Computed values

We ran r2SCAN+rVV10 on BaScAu$_{2}$Sb$_{2}$ in P-3m1, #164 and found that its plasma frequency is 2.68 eV, its rms Fermi velocity is 3.54 ×10⁵ m/s, its resistivity times mean free path is 26.3 ×10⁻¹⁶ Ω m², its lowest plasma frequency is 0.89 eV, its highest plasma frequency is 3.22 eV and its resistivity times mean free path along best axis is 18.6 ×10⁻¹⁶ Ω m². When Pd$_{2}$SnGe in P2$_{1}$/m, #11 is calculated with r2SCAN, the electrons per atom (filled shells, Pd 4d) is 9.3, the band centre from the Fermi level (filled shells, Pd 4d) is -3.82 eV, the electrons per atom (filled shells, Sn 5s) is 1.4, the band centre from the Fermi level (filled shells, Sn 5s) is -7.73 eV, the electrons per atom (filled shells, Sn 5p) is 2.5 and the band centre from the Fermi level (filled shells, Sn 5p) is -3.63 eV. When TiCrAg in P4/nmm, #129 is calculated with r2SCAN, the magnetic moment is 0.00 μB per atom. We ran r2SCAN on Cr$_{3}$Ni$_{2}$Rh$_{3}$ in Immm, #71 and found that its bulk modulus is 196 GPa. When MoCo$_{3}$Al$_{2}$ in P4/mmm, #123 is calculated with r2SCAN, the elastic constant (C11) is 300 GPa, the elastic constant (C12) is 61.1 GPa, the elastic constant (C13) is 134 GPa, the elastic constant (C33) is 289 GPa, the elastic constant (C44) is 169 GPa and the elastic constant (C66) is 132 GPa. When Ca$_{9}$In$_{4}$ in I4/m, #87 is calculated with r2SCAN, the field gradient Vzz (In) is -9.76 ×10²¹ V/m², the field gradient's asymmetry (In) is 0.67, the quadrupole coupling size (In) is 182 MHz and the highest NQR line (In) is 29.2 MHz. We ran r2SCAN on HfCoNiCu in Pmmm, #47 and found that its mean interband ε2 from 800 to 2500 nm is 27. We ran r2SCAN on Ta5P3 in Pnma and found that its states at the Fermi level is 0.47 per eV per atom. We ran r2SCAN shifted to the HSE06 gap on Ba2CuUO6 in I4/m and found that its refractive index at 589 nm (across c) is 2.23 and its refractive index at 589 nm (along c) is 2.11. We ran r2SCAN+rVV10 on Rb6AuBr3Cl2 in C2/m and found that its formation energy is -1.77 eV per atom. We ran r2SCAN on Ba2Ti6O11N2 in C2/m and found that its electron density of states mass is 12 m_e, its effective density of conduction states at 300 K is 1.1e+21 per cm³, its distance to the next conduction band is 0.01 eV, its hole mass is 1.8 m_e, its hole density of states mass is 1.9 m_e and its effective density of valence states at 300 K is 6.7e+19 per cm³. We ran r2SCAN+U on NaTlNpCl$_{6}$ in P-31c, #163 and found that its mean Bader basin volume (Na) is 9.3 Å³, its mean Bader basin volume (Tl) is 34.1 Å³, its mean Bader basin volume (Np) is 18.4 Å³ and its mean Bader basin volume (Cl) is 36.3 Å³. We ran r2SCAN on VNi6Ir in Amm2 and found that its plasma frequency is 3.21 eV, its rms Fermi velocity is 2.24 ×10⁵ m/s, its resistivity times mean free path is 13.1 ×10⁻¹⁶ Ω m², its lowest plasma frequency is 3.09 eV, its highest plasma frequency is 3.30 eV and its resistivity times mean free path along best axis is 12.5 ×10⁻¹⁶ Ω m². We ran r2SCAN on TiNb$_{6}$Mo$_{5}$ in Cmmm, #65 and found that its reflectance (450 nm) is 58 %, its reflectance (550 nm) is 57 %, its reflectance (633 nm) is 58 % and its reflectance (650 nm) is 58 %. We ran r2SCAN on fcc La in Fm-3m and found that its bulk modulus is 23 GPa. When it is measured, the bulk modulus is 24.8 GPa (fcc). We ran r2SCAN+U on Cu$_{3}$PtO$_{6}$ in P1, #1 and found that its resistivity times mean free path along worst axis is 354 ×10⁻¹⁶ Ω m².